Calculated properties

With r²SCAN+rVV10, we obtain for the reaction La-O-H* + ZnEt2 → La-O-ZnEt* + C2H6 (next cycle's ligand exchange; following O-H* + LaCp3 → O-La(C5H5)2* + CpH and then O-La(C5H5)2* + H2O → O-La(C5H5)(OH)* + CpH and then O-La(C5H5)(OH)* + H2O → O-La(OH)2* + CpH; the grafted La is bonded to two O and two OH of the surface) on α-cristobalite SiO2(101) at a hydroxyl coverage of 4.9 nm⁻² (one OH per silanol Si) (computational cell spanning 1.63 nm^2) (remark: the starting surface has a lower form) a TS bond length of the new H-C bond of 1.48 Å, a TS bond length of the new Zn-O bond of 2.67 Å, a saddle-point distance R(O···H) of the bond broken in the reaction of 1.19 Å, a saddle-point distance R(Zn···C) of the bond broken in the reaction of 2.10 Å and a lower bound on the imaginary frequency of the transition state of 831 1/cm.